Na2TaNbO6 (P4/mmm) (-1.5% biaxial strain in the (001) plane) was studied in PBEsol, where its calculated minimum direct energy gap equals 2.059 eV. TiO2-II (Pbcn) (+1% uniaxial strain along [001]) was studied in LDA, where its calculated minimum direct energy gap equals 2.610 eV. As measured, unstrained TiO2 (anatase, I41/amd) has a smallest direct gap of 3.5 eV. Ba2SrTi3O9 (Cmmm) (+2% biaxial strain in the (001) plane, other dimensions held) was studied in PBEsol, where its calculated minimum direct energy gap equals 1.860 eV. A two-dimensional crystal of GeBi₂STe₃ was studied in HSE06, where its calculated minimum direct energy gap equals 0.719 eV.